DFT results

tetragonal NiSiY (I4$_{1}$md, tetragonal), Co substitutional on Ni (Co$_\text{Ni}$), 1 in 10; r2SCAN meta-GGA; ΔE$_{sub}$ 0.7 eV
orthorhombic GeTi(0 0 1) surface (Cmcm, orthorhombic), 9.2 Å film; vdW-DF2 (remark: doubtful: it includes the strain energy of another functional's geometry); surface energy per unit area 0.9 J/m^2
In5SnSb2AsTe (P1); r2SCAN meta-GGA; V/N 34 A^3/atom
monoclinic BrF$_{2}$HgRb (P2$_{1}$/m, monoclinic); DFT (PBEsol); V/N 26 A^3/atom
monoclinic HfS$_{2}$SeTe$_{3}$Zr$_{2}$ (Cm, monoclinic); TM (remark: doubtful: it includes the strain energy of another functional's geometry); E$_{form}$ -1.2 eV/atom
hexagonal CoHf$_{6}$Zn$_{2}$ (P$\bar{6}$2m, hexagonal); r2SCAN meta-GGA; E$_{form}$ -0.2 eV/atom
Y4Co4Ga (C2/m), neutral Y vacancy (14-fold site), 27-atom cell; HSE06 hybrid DFT; electronic DOS in a window of about ±0.4 eV centered on the Fermi energy 0.460 states/eV per atom; spin polarisation near the Fermi level 4.47 %; net spin magnetization integrated over the cell 12.13 μB; highest spin moment of any atom 1.726 μB
monoclinic AgAu$_{3}$Sn (C2/c, monoclinic), neutral vacancy on the Ag sublattice (V$_\text{Ag}$), 30-atom cell, from the pure elements; SG4 (remark: doubtful: it includes the strain energy of another functional's geometry); formation energy E$_{f}$ 0.6 eV